Calculated properties

According to DFT-r2SCAN, cubic BaNiH₃ (Pm3̄m, no. 221) has a second-highest principal plasma energy divided by the highest of 0.64, a flat-surface solar absorptance of 61 %, a visible light transmittance of a film 200 nm thick of 1 %, a −ε_1/ε_2 at 555 nm of 0.00 and a spectral reflectance at 555 nm of 21 %.
According to r²SCAN+rVV10, rhombohedral Pt₃S₂ (R3̄m, no. 166) has a second-highest principal plasma energy divided by the highest of 1, a flat-surface solar absorptance of 45 %, a visible light transmittance of a film 10 nm thick of 45 %, a −ε_1/ε_2 at 633 nm of 0.61, a spectral reflectance at 633 nm of 55 % and a reflectance contrast between polarisations at 633 nm of 45 points.
According to DFT-r2SCAN, Ca2CoH6 (Fm-3m) has a second-highest principal plasma energy divided by the highest of 1, a flat-surface solar absorptance of 71 %, a visible light transmittance of a film 200 nm thick of 11 %, a −ε_1/ε_2 at 555 nm of 0.00 and a spectral reflectance at 555 nm of 10 %.
At the DFT-r2SCAN level, TiCrRe2 (Fm-3m) shows a second-highest principal plasma energy divided by the highest of 1, a flat-surface solar absorptance of 34 %, a visible light transmittance of a film 10 nm thick of 13 %, a −ε_1/ε_2 at 633 nm of 0.01, a spectral reflectance at 633 nm of 61 % and a reflectance contrast between polarisations at 633 nm of 0 points.
At the DFT-r2SCAN level, tetragonal MgCuGa₂ (P4₂/mnm, no. 136) shows a second-highest principal plasma energy divided by the highest of 1, a flat-surface solar absorptance of 21 %, a visible light transmittance of a film 10 nm thick of 16 %, a −ε_1/ε_2 at 532 nm of 0.92, a spectral reflectance at 532 nm of 74 % and a reflectance contrast between polarisations at 532 nm of 1 points.